First-principles data

HSE06 gives V_O defect in the interface region of SiO2 on Si(111) (z = 1.0 Å into a-SiO2 (z = 0 at interface 2), bonding neighbors: 2 Si) (remark: one site in one model; one charge is only metastable; not converged with the cell's size; this method missed its lab check) an ε(+2/+1) − E_VBM, Si of -0.07 eV, a trap depth below the Si conduction band, +2/+1 transition of 1.19 eV, a Fermi level above the amorphous SiO2 VBM at which charge states +2 and +1 have equal formation energy of 3.57 eV, a conduction band minimum of amorphous SiO2 minus the (+2/+1) charge transition level of 3.90 eV, an ε(+2/0) − E_VBM, Si of -1.10 eV and a trap depth below the Si conduction band, +2/0 transition of 2.23 eV.

TASK gives a Si dangling bond back-bonded to three Si atoms near the HfSiO4/Si(001) interface (0.6 Å from the bottom HfSiO4/Si(001) interface (interface 2), on the Si side) (remark: one site in one model; one charge is only metastable; the same calculation in HSE06 failed its lab check) an ε(+1/0) − E_VBM, Si of -0.28 eV.

TASK predicts that interstitial H near the interface of Si4O5N2 on Si(001) (0.1 Å into the Si from interface 1, bonded to 1 N at charge +1, bonded to 1 Si at charge -1) (remark: one site in one model; a metastable level in HSE06; the same calculation in HSE06 missed its lab check) has an ε(+1/0) − E_VBM, Si of 0.90 eV and an ε(0/-1) − E_VBM, Si of 0.42 eV.

HSE06 gives a Si vacancy near the heterointerface of Si0.5Ge0.5 coherently grown on Si(001) (3.5 Å deep in Si0.5Ge0.5 from interface 1, site coordinated by 2 Ge and 2 Si) (remark: one site in one model; this method missed its lab check) an ε(-1/-2) − E_VBM, Si of 1.02 eV and a trap depth below the Si conduction band, -1/-2 transition of 0.11 eV.

HISS gives a near-interface N dangling bond back-bonded to two Si for Si3N4 on Si(111) (in the amorphous Si3N4, 0.8 Å away from interface 1) (remark: one site in one model; one charge is only metastable; the glass itself may hold the carrier; a nearby site is lower; a lower state of another sort isn't counted; the same calculation in HSE06 missed its lab check) an ε(+1/0) − E_VBM, Si of -0.63 eV.

HISS predicts that an N vacancy near the interface of Si2N2O on Si(001) (0.7 Å into the amorphous Si2N2O from interface 2, at a site bonded to 3 Si) (remark: one site in one model; a metastable level in HSE06; the defect moves or rebonds away from this site; the same calculation in HSE06 missed its lab check) has an ε(0/-1) − E_VBM, Si of 1.37 eV.

TASK gives an O vacancy with added 2 H near the interface of HfO2 on Si(001) (0.3 Å into the amorphous HfO2 from interface 1, the upper (001) face of Si against HfO2) (remark: one site in one model; one charge is only metastable; the passivant doesn't stay bonded at the defect; its depth differs with its charge; the same calculation in HSE06 missed its lab check) an ε(+4/+3) − E_VBM, Si of -0.18 eV, an ε(+4/+2) − E_VBM, Si of -0.50 eV, an ε(+3/+2) − E_VBM, Si of -0.83 eV and an ε(+2/+1) − E_VBM, Si of 2.19 eV.

HSE06 gives a Si vacancy near the heterointerface of Si0.75Ge0.25 coherently grown on Si(001) (0.7 Å from interface 1 into the Si, bonded to 4 Si atoms) (remark: one site in one model; one charge is only metastable; a nearby site is lower; a lower state of another sort isn't counted; this method missed its lab check) an ε(+1/0) − E_VBM, Si of 0.18 eV and a trap depth below the Si conduction band, +1/0 transition of 0.95 eV.